Calculated properties

bond-breaking step MoOCl4* → MoOCl3* + chlorine adatom on molybdenum (110) with a preadsorbed NH density of 10.7 nm⁻², 1.12 nm² surface supercell / harmonic transition-state theory on r²SCAN+rVV10//rev-vdW-DF2 (remark: the same calculation in rev-vdW-DF2 missed its lab check on clean surfaces' barriers; the layer rearranges into a higher form than its reference, and a lower one may exist; may be too fast, as any rise to the separated fragments isn't counted) / log10(k_f/s⁻¹) at 200 °C 7.8 / log10(k_f/s⁻¹) at 300 °C 8.6 / log10(k_f/s⁻¹) at 400 °C 9.2 / log10 of the unblocked reaction probability per gas-surface encounter at 300 °C (no blocking by the layer) 0.0
the reaction CHC(C)O* + O* → CC(C)O* + OH* on Ru(10-15) / harmonic transition-state theory on r²SCAN+rVV10//rev-vdW-DF2 (remark: the same calculation in rev-vdW-DF2 missed its lab check on barriers) / 200 °C forward rate constant per site at unit coverages, log10(k/s⁻¹) -3.9 / 300 °C forward rate constant per site at unit coverages, log10(k/s⁻¹) -0.9 / 400 °C forward rate constant per site at unit coverages, log10(k/s⁻¹) 1.3 / log10 of the reverse reaction rate per site in s⁻¹ at unit coverages and 300 °C 2.2
decomposition of surface-bound CH3CHCHCH2 to surface-bound CH2CHCHCH2 and hydrogen adatom on Ir(111) / harmonic transition-state theory on RPBE//rev-vdW-DF2 / log10(k_f/s⁻¹) at 200 °C 5.4 / log10(k_f/s⁻¹) at 300 °C 6.6 / log10(k_f/s⁻¹) at 400 °C 7.5 / log10 of the reverse reaction rate per site in s⁻¹ at unit coverages and 300 °C 6.4
the reaction CH* + O* → OH* + C* on Rh(111) / harmonic transition-state theory on RPBE//rev-vdW-DF2 / 200 °C forward rate constant per site at unit coverages, log10(k/s⁻¹) -5.7 / 300 °C forward rate constant per site at unit coverages, log10(k/s⁻¹) -2.4 / 400 °C forward rate constant per site at unit coverages, log10(k/s⁻¹) 0.0 / log10 of the reverse reaction rate per site in s⁻¹ at unit coverages and 300 °C 3.1
elementary step SiH3* → SiH2* + H* at the Co/Si-terminated (110) surface of CoSi2 / harmonic transition-state theory on optB88-vdW//rev-vdW-DF2 (remark: the same calculation in rev-vdW-DF2 missed its lab check on barriers) / log10(k_f/s⁻¹) at 200 °C 11.6 / log10(k_f/s⁻¹) at 300 °C 11.9 / log10(k_f/s⁻¹) at 400 °C 12.2 / log10 of the reverse reaction rate per site in s⁻¹ at unit coverages and 300 °C 13.0
the reaction SiF4* → SiF3* + F* on Co/Si-terminated CoSi(100) / harmonic transition-state theory on rev-vdW-DF2 (remark: this method missed its lab check on barriers; DFT didn't follow the whole path) / log10(k_f/s⁻¹) at 200 °C 3.0 / log10(k_f/s⁻¹) at 300 °C 4.5 / log10(k_f/s⁻¹) at 400 °C 5.6 / log10 of the reverse reaction rate per site in s⁻¹ at unit coverages and 300 °C -0.7 / log10 of the reactive sticking probability at 300 °C -8.6
elementary step CH2CHCHC* → CHCHCHC* + H* at the Al/Rh-terminated (110) surface of RhAl / harmonic transition-state theory on RPBE//rev-vdW-DF2 / log10(k_f/s⁻¹) at 200 °C 7.5 / log10(k_f/s⁻¹) at 300 °C 8.5 / log10(k_f/s⁻¹) at 400 °C 9.3 / log10 of the reverse reaction rate per site in s⁻¹ at unit coverages and 300 °C 7.4
AlHBr(ads) → AlBr(ads) + H(ads) on Al-terminated Al3Ti(110) / harmonic transition-state theory on r²SCAN+rVV10//rev-vdW-DF2 (remark: the same calculation in rev-vdW-DF2 missed its lab check on barriers) / log10(k_f/s⁻¹) at 200 °C 9.4 / log10(k_f/s⁻¹) at 300 °C 10.1 / log10(k_f/s⁻¹) at 400 °C 10.6 / log10 of the reverse reaction rate per site in s⁻¹ at unit coverages and 300 °C 10.5
dissociation of adsorbed Mo(NH3) into adsorbed Mo(NH2) and H on Mo/N-terminated β-Mo2N(001) / harmonic transition-state theory on RPBE//rev-vdW-DF2 (remark: the barrier may be too low, as DFT didn't follow the whole path) / log10(k_f/s⁻¹) at 200 °C 5.3 / log10(k_f/s⁻¹) at 300 °C 6.5 / log10(k_f/s⁻¹) at 400 °C 7.3 / log10 of the reverse reaction rate per site in s⁻¹ at unit coverages and 300 °C 4.7
reaction Ti(N(CH3)2)2Cl2* + H* → Ti(N(CH3)2)2Cl* + HCl* on Si-terminated C54-TiSi2(111) / harmonic transition-state theory on r²SCAN+rVV10//rev-vdW-DF2 (remark: the same calculation in rev-vdW-DF2 missed its lab check on barriers) / 200 °C forward rate constant per site at unit coverages, log10(k/s⁻¹) -7.4 / 300 °C forward rate constant per site at unit coverages, log10(k/s⁻¹) -3.7 / 400 °C forward rate constant per site at unit coverages, log10(k/s⁻¹) -1.1 / log10 of the reverse reaction rate per site in s⁻¹ at unit coverages and 300 °C 8.5
dissociation step H2(ad) → 2 H(ad) on tetragonal MoSi2(112) with Si termination and 9.7 × 10¹⁴ preadsorbed H atoms per cm², 1.24 nm² surface supercell / harmonic transition-state theory on RPBE//rev-vdW-DF2 (remark: the barrier may be too high, as the path starts above the reactants' lowest state; the surface itself rearranges; the layer rearranges into a higher form than its reference, and a lower one may exist; DFT didn't follow the whole path) / log10(k_f/s⁻¹) at 200 °C -6.3 / log10(k_f/s⁻¹) at 300 °C -3.4 / log10(k_f/s⁻¹) at 400 °C -1.4 / log10 of the unblocked reaction probability per gas-surface encounter at 300 °C (no blocking by the layer) -15.7
CCCCC* dissociation into CCCC* and C* on the Al/Sc-terminated Al3Sc(111) surface / harmonic transition-state theory on rev-vdW-DF2 (remark: this method missed its lab check on barriers) / log10(k_f/s⁻¹) at 200 °C -2.3 / log10(k_f/s⁻¹) at 300 °C 0.4 / log10(k_f/s⁻¹) at 400 °C 2.3
HCO(a) → CH(a) + O(a) on the (110) face of CsCl-prototype RuSi terminated by both Ru and Si / harmonic transition-state theory on r²SCAN+rVV10//rev-vdW-DF2 (remark: the same calculation in rev-vdW-DF2 missed its lab check on barriers) / log10(k_f/s⁻¹) at 200 °C 2.6 / log10(k_f/s⁻¹) at 300 °C 4.3 / log10(k_f/s⁻¹) at 400 °C 5.5 / log10 of the reverse reaction rate per site in s⁻¹ at unit coverages and 300 °C -0.3
Ta(NH2)Cl2(ads) → Ta(NH)Cl2(ads) + H(ads) on ε-TaN(10-11) (N termination) / harmonic transition-state theory on optB88-vdW//rev-vdW-DF2 (remark: the same calculation in rev-vdW-DF2 missed its lab check on barriers) / log10(k_f/s⁻¹) at 200 °C 4.2 / log10(k_f/s⁻¹) at 300 °C 5.7 / log10(k_f/s⁻¹) at 400 °C 6.8 / log10 of the reverse reaction rate per site in s⁻¹ at unit coverages and 300 °C -8.2
the reaction CH3CCH* → CH3CC* + H* on Al-terminated θ-CuAl2(001) / harmonic transition-state theory on r²SCAN+rVV10//rev-vdW-DF2 (remark: the same calculation in rev-vdW-DF2 missed its lab check on barriers) / log10(k_f/s⁻¹) at 200 °C -3.3 / log10(k_f/s⁻¹) at 300 °C -0.3 / log10(k_f/s⁻¹) at 400 °C 1.8 / log10 of the reactive sticking probability at 300 °C 0.0
elementary step CH3CCHCCH2* → CH3CCHCCH* + H* at the Ni/Si-terminated (111) surface of NiSi / harmonic transition-state theory on r²SCAN+rVV10//rev-vdW-DF2 (remark: the same calculation in rev-vdW-DF2 missed its lab check on barriers) / log10(k_f/s⁻¹) at 200 °C 4.1 / log10(k_f/s⁻¹) at 300 °C 5.8 / log10(k_f/s⁻¹) at 400 °C 7.0 / log10 of the reverse reaction rate per site in s⁻¹ at unit coverages and 300 °C 1.4
the reaction Ni(tmeda)Cl2* → Ni(CH3N(CH3)CH2CHN(CH3)CH3)Cl2* + H* on Al/Ni-terminated NiAl(110) precovered with 6.1 Cl per nm², 1.64 nm² cell, tmeda: tetramethylethylenediamine / harmonic transition-state theory on rev-vdW-DF2 (remark: this method missed its lab check on clean surfaces' barriers; the layer rearranges into a higher form than its reference, and a lower one may exist; the search may have missed a lower arrangement of the layer; may be too fast, as any rise to the separated fragments isn't counted) / log10(k_f/s⁻¹) at 200 °C -9.0 / log10(k_f/s⁻¹) at 300 °C -5.2 / log10(k_f/s⁻¹) at 400 °C -2.4 / log10 of the unblocked reaction probability per gas-surface encounter at 300 °C (no blocking by the layer) -7.2
decomposition of surface-bound CH3C(O)CHO to surface-bound CH3C(CH)O and oxygen adatom on Cu(111) / harmonic transition-state theory on r²SCAN+rVV10//rev-vdW-DF2 (remark: the same calculation in rev-vdW-DF2 missed its lab check on barriers) / log10(k_f/s⁻¹) at 200 °C -2.7 / log10(k_f/s⁻¹) at 300 °C 0.1 / log10(k_f/s⁻¹) at 400 °C 2.0 / log10 of the reverse reaction rate per site in s⁻¹ at unit coverages and 300 °C 0.9 / log10 of the reactive sticking probability at 300 °C -4.3